DFT results

We ran rev-vdW-DF2 on the Si-terminated PtSi(011) slab with I substituted at one Si site 5.1 Å below the surface (axis convention b < a < c) (remark: this method missed its lab check on pure metals) and found that its reaction energy for substituting I for Si, consuming HI(g) and yielding ½ H2(g) and Si(s) is 3.51 eV.

We ran r2SCAN+rVV10 on rescaled rev-vdW-DF2 geometries on a substitutional B impurity at a lattice site 3.0 Å beneath the (10-10) surface of Ru (remark: the same calculation in rev-vdW-DF2 missed its lab check on pure metals) and found that its ΔE_sub (B from BH3(g) − 3/2 H2(g), Ru to Ru(s)) is 1.09 eV and its segregation energy relative to the equivalent site 4.6 Å below the surface (negative if this site is favored) is 0.04 eV.

We ran RPBE on rescaled rev-vdW-DF2 geometries on Ga in place of one Ta atom 4.2 Å below the Si-terminated TaSi2(10-12) surface (remark: the same calculation in rev-vdW-DF2 missed its lab check on pure metals) and found that its ΔE_sub (Ga from GaH3(g) − 3/2 H2(g), Ta to Ta(s)) is 2.70 eV.

When Si in place of one W atom 5.1 Å below the Si-terminated tetragonal WSi2(112) surface is calculated with rev-vdW-DF2 (remark: this method missed its lab check on pure metals), the reaction energy ΔE for host + Si(s) → Si-substituted host + W(s) is 3.50 eV.

We ran RPBE on rescaled rev-vdW-DF2 geometries on the Si-terminated NiSi2(111) slab with H substituted at one Si site 1.4 Å below the surface (H sits at the side of the vacancy, whose formation is included) (remark: the same calculation in rev-vdW-DF2 missed its lab check on pure metals) and found that its substitution energy (H taken from gaseous ½ H2, Si returned to solid Si) is 1.56 eV and its segregation energy relative to the equivalent site 4.6 Å below the surface (negative if this site is favored) is 0.42 eV.

When Si in place of one Rh atom 3.3 Å below the Si-terminated MnP-type RhSi(011) surface (axis convention b < a < c) is calculated with RPBE on rescaled rev-vdW-DF2 geometries (remark: the same calculation in rev-vdW-DF2 missed its lab check on pure metals; a whole plane shifted sideways, so it may depend on the slab's size), the reaction energy ΔE for host + Si(s) → Si-substituted host + Rh(s) is 2.39 eV.

We ran r2SCAN+rVV10 on rescaled rev-vdW-DF2 geometries on the Hf_Si defect in the topmost plane of the Si-terminated (011) surface of IrSi (axis convention b < a < c) (remark: the same calculation in rev-vdW-DF2 missed its lab check on pure metals) and found that its reaction energy ΔE for host + Hf(s) → Hf-substituted host + Si(s) is -0.08 eV.

We ran r2SCAN+rVV10 on rescaled rev-vdW-DF2 geometries on Sb in place of one Co atom 3.8 Å below the Si-terminated CoSi2(111) surface (remark: the same calculation in rev-vdW-DF2 missed its lab check on pure metals; the thin clean slab is slightly more stable with its upper planes slid; metastable, as a structure with a displaced host atom lies lower) and found that its Sb_Co defect formation energy with chemical potentials from gas-phase SbH3 minus 3/2 H2 for Sb and the ferromagnetic elemental solid for Co is 2.37 eV.

We ran BEEF-vdW on rescaled rev-vdW-DF2 geometries on As in place of one Ir atom in the top plane of the Ir(100) surface (As relaxes off the site) (remark: the same calculation in rev-vdW-DF2 missed its lab check on pure metals; the real surface reconstructs, unlike this one) and found that its ΔE_sub (As from AsH3(g) − 3/2 H2(g), Ir to Ir(s)) is -2.24 eV and its segregation energy relative to the equivalent site 3.8 Å below the surface (negative if this site is favored) is -3.00 eV.

When the Si-terminated tetragonal MoSi2(112) surface with one Si atom at 0.5 Å depth replaced by W is calculated with r2SCAN+rVV10 on rescaled rev-vdW-DF2 geometries (remark: the same calculation in rev-vdW-DF2 missed its lab check on pure metals; metastable, as a structure with a displaced host atom lies lower), the reaction energy ΔE for host + W(s) → W-substituted host + Si(s) is 2.57 eV and the segregation energy relative to the equivalent site 4.4 Å below the surface (negative if this site is favored) is -0.16 eV.

When N in place of one Si atom 4.4 Å below the Co/Si-terminated CoSi(100) surface is calculated with RPBE on rescaled rev-vdW-DF2 geometries (remark: the same calculation in rev-vdW-DF2 missed its lab check on pure metals; the clean slab may be magnetic), the ΔE_sub (N from NH3(g) − 3/2 H2(g), Si to Si(s)) is 4.73 eV.

We ran rev-vdW-DF2 on Hf_Pt in the outermost atomic layer of Pt(111) (remark: this method missed its lab check on pure metals) and found that its reaction energy ΔE for host + Hf(s) → Hf-substituted host + Pt(s) is -3.95 eV and its segregation energy relative to the equivalent site 4.6 Å below the surface (negative if this site is favored) is 0.66 eV.

When V substituting for Ta in amorphous Ta36Si14N50 (site average) is calculated with RPBE on r2SCAN geometries (remark: not checked against measurements; a learned potential made the glass; only 1 site gave a value), the E_f of the substitutional defect relative to bulk V and bulk Ta is -0.31 eV.

When Hf in place of one Al atom 4.0 Å below the Al-terminated Al3Ta(110) surface is calculated with rev-vdW-DF2 (remark: this method missed its lab check on pure metals), the reaction energy ΔE for host + Hf(s) → Hf-substituted host + Al(s) is 0.63 eV.

When Cu on Ti's site in amorphous TiB2 (mean over sites) is calculated with RPBE on r2SCAN geometries (remark: not checked against measurements; a learned potential made the glass), the E_f of the substitutional defect relative to bulk Cu and bulk Ti is 2.35 eV.

We ran rev-vdW-DF2 on C in place of one Ru atom 0.2 Å below the Ru/Si-terminated CsCl-type RuSi(110) surface (C relaxes off the site) (remark: this method missed its lab check on pure metals) and found that its energy cost of replacing one ruthenium atom by carbon, relative to gaseous CH4 less 2 H2 and to solid ruthenium is 3.50 eV and its segregation energy relative to the equivalent site 4.2 Å below the surface (negative if this site is favored) is -1.41 eV.

When a single O impurity on a subsurface Ni site 2.0 Å deep in ferromagnetic Ni(111) (structural relaxation displaces oxygen from the site) is calculated with r2SCAN+rVV10 on rescaled rev-vdW-DF2 geometries (remark: the same calculation in rev-vdW-DF2 missed its lab check on pure metals; metastable, as the impurity lies over 1 eV lower away from the site), the reaction energy for replacing one Ni with O, consuming H2O(g) and forming H2(g) and ferromagnetic Ni(s) is 2.89 eV and the segregation energy relative to the equivalent site 4.0 Å below the surface (negative if this site is favored) is -0.12 eV.

We ran r2SCAN+rVV10 on rescaled rev-vdW-DF2 geometries on substitutional Ru at the Ni site 4.2 Å below the Al/Ni-terminated NiAl(110) surface (remark: the same calculation in rev-vdW-DF2 missed its lab check on pure metals) and found that its Ru_Ni defect formation energy (μ_Ru from solid Ru, μ_Ni from ferromagnetic bulk Ni) is -0.11 eV.

When Ag_Ru in a-Ru37Ta37N26 (site average) is calculated with r2SCAN meta-GGA (remark: not checked against measurements; a learned potential made the glass; only 2 sites gave a value), the E_f of the substitutional defect relative to bulk Ag and bulk Ru is 1.39 eV.

When substitutional Ni at a lattice site 0.7 Å below the stepped Rh(211) surface is calculated with RPBE on rescaled rev-vdW-DF2 geometries (remark: the same calculation in rev-vdW-DF2 missed its lab check on pure metals), the substitutional formation energy referenced to ferromagnetic solid Ni and to solid Rh is 0.05 eV and the segregation energy relative to the equivalent site 4.5 Å below the surface (negative if this site is favored) is -0.14 eV.

We ran r2SCAN meta-GGA on Au_Pd in a-Pd78Cu6Si16 (site average) (remark: not checked against measurements; a learned potential made the glass) and found that its E_f of the substitutional defect relative to bulk Au and bulk Pd is 0.31 eV.

We ran RPBE on rescaled rev-vdW-DF2 geometries on the Si-terminated NbSi2(10-12) slab with Cu substituted at one Si site 0.4 Å below the surface (remark: the same calculation in rev-vdW-DF2 missed its lab check on pure metals) and found that its reaction energy ΔE for host + Cu(s) → Cu-substituted host + Si(s) is 1.19 eV and its segregation energy relative to the equivalent site 4.1 Å below the surface (negative if this site is favored) is -0.29 eV.

When Ru in place of one Mo atom 2.1 Å below the Mo(110) surface is calculated with rev-vdW-DF2 (remark: this method missed its lab check on pure metals), the reaction energy ΔE for host + Ru(s) → Ru-substituted host + Mo(s) is 0.65 eV and the segregation energy relative to the equivalent site 4.4 Å below the surface (negative if this site is favored) is 0.03 eV.

When H substituting for one Ru atom at a depth of 4.3 Å in Al-terminated RuAl(100) (H sits at the side of the vacancy, whose formation is included) is calculated with rev-vdW-DF2 (remark: this method missed its lab check on pure metals), the substitution energy (H taken from gaseous ½ H2, Ru returned to solid Ru) is 1.40 eV.